Calculated properties

bare AlN (101̄0) substrate, C atom (in C4H10Al; bonded to 3 H and C; C-C 1.55 Å) of reacted AlEt3 (split into C4H10Al (on Al and N) and C2H5 (on Al)), at a coverage of 1.08/nm² by PBEsol ΔSCF on r2SCAN+rVV10 geometries (remark: its lab check passed, but had no case like this; other products may be lower) → C 1s core ionization energy (relative to the vacuum level of the surface with no adsorbate, calibrated using one experimental peak) 289.96 eV
gaseous SiH(NH2)3, name: triaminosilane by binary-encounter-Bethe (BEB) theory on G0W0 levels//ωB97X-D3(BJ) (remark: not checked against measurements) → electron energy at the ionization cross section maximum 74 eV
zircon (ZrSiO₄), pair made of P on the Si site and P on the Si site (P_Si–P_Si), charge +1, spin 1/2, about Cs symmetry, nucleus: P with 4 O at 1.52 to 1.55 Å, part of the defect, 3.7 Å from the atom with the most spin by r2SCAN on HSE06 geometries (remark: this charge is never the stable one; the isotropic part lacks core polarization) → A_iso(³¹P) 6.77 MHz, dipolar ³¹P hyperfine coupling T (A∥ = A_iso + 2T) 4.27 MHz
added Zr atom in a-TaB₂, starting positions at the largest voids, after relaxation, mean over sites by r2SCAN (remark: not checked against measurements; a learned potential made the glass) → E_sol vs. bulk Zr -0.61 eV
amorphous oxide of In and Zn in the atomic ratio 1:1, hydroxyl's O at interstitial H (charge -1; with two electrons trapped on metals) by LAK on r2SCAN geometries (remark: such values missed their lab check; a learned potential made the glass; most sites may ionize in a larger cell; some sites aren't minima in HSE06; most sites include a lasting rearrangement of the glass; most sites are probably less stable than at charge +1) → ¹⁷O C_Q magnitude (mean of 30 sites) 5.46 MHz, 30-site minimum of the magnitude of C_Q = eQV_zz/h for O-17 2.93 MHz, max abs(C_Q) of ¹⁷O over 30 sites 6.85 MHz, 1σ width of the distribution of oxygen-17 quadrupolar coupling (C_Q) magnitudes over 30 sites 1.14 MHz, size of the quadrupole coupling C_Q of ¹⁷O, mean over the 4 sites where it's bonded to 2 In 6.10 MHz, mean magnitude of the ¹⁷O quadrupolar coupling constant C_Q over the 8 sites coordinated by 2 In and 1 Zn 4.99 MHz
fcc Rh Σ3(112)[11̄0] symmetrical tilt grain boundary with Pd solute, one segregated atom for every 0.71 nm² of boundary by RPBE (remark: the same calculation in r2SCAN missed its lab check) → solute segregation energy to the lowest-energy site from a substitutional site in bulk Rh (negative if bound) -0.18 eV
Ge dangling bond (backed by three Si) with added F near the interface of SiO2 on relaxed Si0.75Ge0.25(001), 0.6 angstroms inside the Si₀.₇₅Ge₀.₂₅ from interface 2 by r2SCAN (remark: one site in one model; the site was built around H, so may be tight; a lower structure may be missing; not checked against measurements) → energy required to remove the F atom to a free neutral atom at fixed defect charge 0 4.67 eV, binding energy relative to an isolated F atom (positive if bound) with the Fermi level at the valence band maximum of Si₀.₇₅Ge₀.₂₅ 4.67 eV, energy released on binding a free F atom with the Fermi level in the middle of the Si₀.₇₅Ge₀.₂₅ band gap 4.67 eV, F removal energy referenced to the free atom at EF = Ev + Eg of Si₀.₇₅Ge₀.₂₅ (positive if bound) 4.46 eV
amorphous multicomponent oxide with In, Ga and Zn cations in a mole ratio of 2:1:3, O atom (bonded to 4 Zn; 3.42 Å from the defect) at an O vacancy (charge 0; the missing O was bonded to 2 In and 2 Zn; nearest metals In at 1.3 Å, Zn at 2.1 Å, In at 2.4 Å, Zn at 3.1 Å and Zn at 3.1 Å) by r2SCAN (remark: such values missed their lab check; a learned potential made the glass) → C_Q(¹⁷O) 2.43 MHz, electric-field-gradient (EFG) asymmetry η 0.49
TiO2 (I41/amd), cleavage on the (001) plane, anatase structure, cut between atomic planes 1.58 Å apart, with O outermost on both sides by r2SCAN → cohesive stress at a rigid separation of 1.05 Å 11.7 GPa, cohesive stress at a rigid separation of 1.4 Å 6.69 GPa, cohesive stress at a rigid separation of 1.9 Å 2.88 GPa, cohesive stress at a rigid separation of 2.6 Å 0.83 GPa, cohesive stress at a rigid separation of 3.6 Å 0.29 GPa
hafnium zirconate (HfZrO₄) (Pc), pair made of Ta on the Hf site and an O vacancy defect (Ta_Hf–Vac_O), polar orthorhombic phase, Hf and Zr in alternate (001) planes, charge -3, on the O site with 2 Zr at 2.04 to 2.16 Å and 1 Hf at 2.13 Å, atom: Zr with 6 O at 2.20 to 2.48 Å and 1 Ta at 2.79 Å, 1.8 Å from the defect by r2SCAN → net Bader charge on Zr in the ground state 2.04 e, shift in the QTAIM atomic charge of Zr from its value in the defect-free crystal -0.63 e
4H-carborundum, pair made of N on the C site and S on the C site (N_C–S_C), lowest-energy structure taken separately for each charge by r2SCAN (remark: the pair may not be bound; its two charges lie on unlike sites or axes; not checked against measurements) → (+1/+2) level relative to the valence band maximum 1.63 eV, rate of change with pressure of ET − EV for the (+2/+1) level 7 meV/GPa, rate of change with pressure of EC − ET for the (+2/+1) level -5 meV/GPa
baddeleyite (zirconium(IV) oxide), Ba on the Zr site (Ba_Zr), net spin moment: 1 μB for charge -1, 0 μB for charge -2 by HISS (remark: one charge is never the lowest (negative U); the host also self-traps holes; such values missed their lab check) → vertical PL energy, valence band hole captured by the defect at q = -2 0.48 eV, vertical optical ionization energy, hole to the valence band, initial charge state -1 3.72 eV
CpH adsorbed on Al-terminated D023-ZrAl3(110) by optB88-vdW//rev-vdW-DF2 (remark: the same calculation in rev-vdW-DF2 missed its lab check on binding energies) → G_ads (harmonic), 10 Pa, 200 °C 0.07 eV, G_ads (harmonic), 10 Pa, 300 °C 0.34 eV, G_ads (harmonic), 10 Pa, 400 °C 0.60 eV
IGZO (ZnInGaO₄) (R3m), P on the In site (P_In), ordered structure, charge state +2, phonon-carrier scattering neglected, directionally averaged by HSE06 (partly with r2SCAN force constants) + T-matrix and Boltzmann transport (remark: the same calculation in r2SCAN missed its lab check on dopants that give free carriers; the defect's scattering is probably a little low; the real, disordered material conducts heat much less well) → defect density required to reduce the lattice thermal conductivity by 10% at 300 K 2.9e+19 cm⁻³, defect density required to reduce the lattice thermal conductivity by 50% at 300 K 5.5e+20 cm⁻³
polar orthorhombic (Pca21) Hf0.5Zr0.5O2 with La on 6.25% of the cation sites and Cl on 3.12% of the anion sites, stress-free, one quasi-random Hf15Zr15La2O62Cl2 cell, uniform polarization reversal through the tetragonal structure by r2SCAN (remark: not checked against measurements; the tetragonal structure is distorted) → polarisation switching barrier 74.8 meV per formula unit, ΔE between final and initial polarization states, E_final − E_initial, with dopants kept on their original sites 37.6 meV per formula unit, half the switched polarization along c 49.7 μC cm⁻²
gaseous BMe2(CH2SiMe3), name: dimethyl(trimethylsilylmethyl)borane by G0W0@ωB97X-D3(BJ)//ωB97X-D3(BJ) → vertical ionization energy from occupied level 1 (counted from the HOMO, degenerate levels as one) 10.2 eV, vertical ionization energy from occupied level 2 (counted from the HOMO, degenerate levels as one) 10.8 eV, vertical ionization energy from occupied level 3 (counted from the HOMO, degenerate levels as one) 11.0 eV, vertical ionization energy from occupied level 4 (counted from the HOMO, degenerate levels as one) 11.6 eV, vertical ionization energy from occupied level 5 (counted from the HOMO, degenerate levels as one) 13.2 eV, vertical ionization energy from occupied level 6 (counted from the HOMO, degenerate levels as one) 13.6 eV
clean (0001) surface of hexagonal La₂O₃, C atom (bonded to 3 H and O) of intact adsorbed MeOH, at a coverage of 0.83/nm² by r2SCAN on r2SCAN+rVV10 geometries (remark: at best metastable, as a reacted form is lower; a little less sure, as it converged slowly) → Bader atomic charge q(C) in the core-hole final state, hole charge counted -0.59 e, Bader electron gain ΔN of the adsorbate in response to core ionization (overestimates the transferred charge) 0.13
Mo-doped ZnO (P63mc, 1.39% of Zn sites substituted, 5.9×10²⁰ cm⁻³), periodic dopant array, charge state q = 0, cell fixed to the undoped r2SCAN lattice, local symmetry 3m, no SOC by TASK on r2SCAN geometries (remark: not checked against measurements) → mean energy of the lowest majority-spin Mo d level in the conduction band above the valence band edge 3.27 eV, bottom of the lowest majority-spin Mo d level in the conduction band, above the valence band edge 3.22 eV, top of the lowest molybdenum d level, majority spin, in the conduction band, above the valence band edge 3.33 eV, fractional occupation of the lowest-energy majority-spin Mo d level in the CB 11 %, PDOS weight on Mo of the lowest majority-spin Mo-d conduction-band level 58 %
single Sb_ad on Mo(110) + 0.5 ML O (2×1 adlayer in 3-fold hollows), not restricted to non-reactive adsorption by RPBE (remark: the same calculation in r2SCAN+rVV10 missed its lab check; it reacts with the surface, and a lower structure may well be missing) → binding energy relative to the free atom (positive = bound) 2.54 eV
amorphous multicomponent oxide with In, Ga and Zn cations in a mole ratio of 1:4:1, O atom (bonded to 1 In and 2 Ga; 3.93 Å from the defect) at an O vacancy holding one H (charge -1; as H on metal; the missing O was bonded to 1 In and 2 Ga; nearest metals In at 1.8 Å, Ga at 1.8 Å, Ga at 2.4 Å, Ga at 3.2 Å and Ga at 3.3 Å) by HSE06 on r2SCAN geometries (remark: such values missed their lab check; a learned potential made the glass; metals trap two of the electrons, and in HSE06 such forms are almost never as stable as charge +1) → C_Q(¹⁷O) 6.30 MHz
amorphous oxide of In and Zn in the atomic ratio 2:1, O atom (bonded to 2 In and 1 Zn at 1.93 to 2.14 Å), quenched, defect-free, sample ID 3 by r2SCAN (remark: such values missed their lab check; a learned potential made the glass) → C_Q(¹⁷O) 4.95 MHz, electric-field-gradient (EFG) asymmetry η 0.52
gaseous ZrCl3(OiPr), name: trichloro(isopropoxo)zirconium by binary-encounter-Bethe (BEB) theory on G0W0 levels//ωB97X-D3(BJ) (remark: not checked against measurements) → σ_ion (total, electron impact, 100 eV) 23.6 Å², σ_ion (total, electron impact, 200 eV) 18.6 Å², σ_ion (total, electron impact, 500 eV) 10.9 Å², σ_ion (total, electron impact, 1000 eV) 6.56 Å²
bixbyite yttrium sesquioxide, pair made of Al on the Y site and Si on the Y site (Al_Y–Si_Y), charge 0, spin 1/2, on the Y site with 6 O at a mean 2.28 Å and the Y site with 6 O at a mean 2.28 Å, about C1 symmetry, nucleus: Al with 5 O at 1.84 to 2.08 Å, part of the defect, 5.55 Å from the atom with the most spin by PBEsol on HSE06 geometries (remark: this charge is never the stable one; the sign means little, as η is near 1) → ²⁷Al quadrupolar coupling constant -8.56 MHz
elemental ruthenium (Ru) (P6₃/mmc), pair of substitutional aluminum (replacing ruthenium) and interstitial boron atoms, cell with 96 lattice sites, defect–defect distance 3.31 Å, 3 bridging host atoms, B 6-fold coordinated to Ru by PBEsol on rescaled r2SCAN geometries (remark: not checked against measurements; the interaction reaches far, so further shells and periodic images may matter) → binding energy of the complex (positive if association is favoured) 0.131 eV